First-principles data

When WTaSe2Te2 in P3m1, trigonal (under biaxial strain of +1% in the (0001) plane) is calculated with r²SCAN, the calculated E_gap is 0.00 eV.
When PtIrGeSi in Pmn2_1, orthorhombic is calculated with r²SCAN, the calculated E_gap is 0.00 eV.
When ZnHfN2 in I-42d (+2.4% biaxial strain in the (001) plane) is calculated with QSGW, the calculated E_gap is 3.77 eV.
When K2BrI in R-3m, rhombohedral is calculated with BEEF-vdW, the calculated E_gap is 3.82 eV.